adsorbed AlCl3 on hydroxylated bixbyite-type Y2O3(111), 3.1 bridging OH/nm², coverage 0.52 per nm², intact; r2SCAN+rVV10; shortest Cl-Y bond length between adsorbate and surface: 2.95 Å; shortest Al-O bond length between adsorbate and surface: 1.73 Å; shortest donor-H-to-acceptor distance in O-H···Cl hydrogen bonds from the surface: 2.41 Å; largest change in Al-Cl bond length on adsorption: 0.152 Å